When Hf2TiSe4Te2 (Cm) is calculated with HSE06+D3(BJ) (remark: doubtful: it includes the strain energy of another functional's geometry), the ΔE_f is -1.24 eV atom⁻¹.
We ran PET-MAD-S 1.6 (machine-learned potential) on SrMgSi4 (P6/mmm) and found that its ΔE_f is -0.05 eV atom⁻¹.